Simulation summary

Crystal & Space group & System & Method & Electronic density of states near the Fermi level (within about 0.4 eV) [states/eV per atom] \\
\hline
Sc3Sb2Te & P6_3/mmc, no. 194 & Te_{i}^0 center, supercell of 48 atoms & DFT-LDA & 0.428 \\